Al2SiO2N2 (space group P2_1/m) was studied in r2SCAN, where its E_form equals -2.25 eV atom⁻¹.